Calculated properties

According to hybrid DFT (HSE06), an Au atom occupying a W lattice site in alpha-O₃W (#130) (1 of 8 replaced) has a total spin moment ms of the cell of 1 μ_B and a maximum spin magnetic moment on a single atom of 0.779 μ_B.
At the r2SCAN+rVV10 level, Co₄RhTi (#216) (remark: doubtful) shows a mean density of states in a window of roughly ±0.4 eV centred on EF of 0.965 states/eV per atom, a near-EF spin polarization of -56.16 % and a maximum spin magnetic moment on a single atom of 1.874 μ_B.